At the EAM (force field) level, Ti2Cu3 in I4/mmm (+1% (001) biaxial strain, out-of-plane dimension fixed) shows a strain-induced change in total energy of 2.041 meV/atom and a ⟨σ∥⟩ (tension positive) of 2.251 GPa.
According to MACE-MPA-0 (machine-learned potential), Ni3HgAlGa in Pmmm (-0.5% isotropic strain within the (001) plane) has a strain-induced change in total energy of 0.240 meV/atom and a ⟨σ∥⟩ (tension positive) of -0.579 GPa.
According to PET-OMat-S (machine-learned potential), gadolinium(III) hydride in P63/mmc (+2% (0001) biaxial strain, out-of-plane dimension fixed) has a strain-induced change in total energy of 5.759 meV/atom and a ⟨σ∥⟩ (tension positive) of 4.336 GPa.
According to GGA-PBEsol, HfCoGe in Pnma (-2.4% biaxial strain in the (001) plane) has a strain-induced change in total energy of 14.75 meV/atom and a ⟨σ∥⟩ (tension positive) of -6.765 GPa.
According to EAM (force field), Co7Al in Fm-3m (-0.8% isotropic strain within the (001) plane) has a strain-induced change in total energy of 0.581 meV/atom and a ⟨σ∥⟩ (tension positive) of -1.023 GPa.
According to N12, ordered In0.25Ga0.75P0.5Sb0.5 in Cmm2 (ε_[100] = +1.5%, uniaxial) has a strain-induced change in total energy of 1.279 meV/atom and a longitudinal stress in uniaxial tension (+) or compression (−) of 1.285 GPa.
According to r²SCAN, Mn2Ga5 in P4/mbm (-1.5% isotropic strain within the (001) plane) (remark: doubtful) has a strain-induced change in total energy of 4.924 meV/atom.
According to PET-OMat-S (machine-learned potential), HfFeBC in P4/nmm (+3% isotropic strain within the (001) plane) (remark: not the ground state) has a strain-induced change in total energy of 26.67 meV/atom and a ⟨σ∥⟩ (tension positive) of 12.71 GPa.
At the GGA-PBEsol level, Ta2Au3 in I4/mmm (ε_[100] = +2%, uniaxial) (remark: doubtful) shows a strain-induced change in total energy of 4.355 meV/atom.
According to r²SCAN, monoclinic CaGe2O5 (+2.4% (100) biaxial strain, out-of-plane dimension fixed) has a strain-induced change in total energy of 13.66 meV/atom and a ⟨σ∥⟩ (tension positive) of 8.125 GPa.
At the r²SCAN level, BaPbAl4S8 in P422 (-1.5% isotropic strain within the (100) plane) shows a strain-induced change in total energy of 3.417 meV/atom and a ⟨σ∥⟩ (tension positive) of -1.473 GPa.
According to rigid-ion Morse (force field), zinc aluminate spinel in Fd-3m (+4.5% shear deformation between [001] and [110]) has a strain-induced change in total energy of 7.567 meV/atom and a shearing stress of 5.789 GPa.
At the PET-OMAD-S (machine-learned potential) level, Ag9Cu in P4/m (+1.5% biaxial strain in the (100) plane) shows a strain-induced change in total energy of 2.691 meV/atom and a ⟨σ∥⟩ (tension positive) of 1.748 GPa.
At the MEAM (force field) level, TiCo8 in I4/mmm (uniaxial ε_[001] = -2.4%, ε⊥ = 0) shows a strain-induced change in total energy of 5.510 meV/atom and a longitudinal stress in uniaxial tension (+) or compression (−) of -6.627 GPa.
At the rigid-ion Morse (force field) level, Sr2Sc2O5 in P4/mmm (-2.25% (100) biaxial strain, out-of-plane dimension fixed) shows a strain-induced change in total energy of 12.40 meV/atom and a ⟨σ∥⟩ (tension positive) of -6.363 GPa.
At the GGA-PBEsol level, Sn4Ge2Se3Te3 in P2/m (-1% isotropic strain within the (001) plane) shows a strain-induced change in total energy of 1.394 meV/atom and a ⟨σ∥⟩ (tension positive) of -0.798 GPa.